Calculated properties

Na2UF6 (P21/c) by r2SCAN+U → computed Eg (direct) 2.26 eV